Computed values

We ran HSE06 hybrid DFT on Mg2IrCuO6 in No. 146 and found that its mean density of states in a window of roughly ±0.4 eV centred on E_F is 0.418 states/eV per atom. We ran HSE06 hybrid DFT on C incorporated on the S sublattice (C_S) in Zr3N2S in No. 194 (site fraction 1/6) and found that its mean density of states in a window of roughly ±0.4 eV centred on E_F is 0.272 states/eV per atom.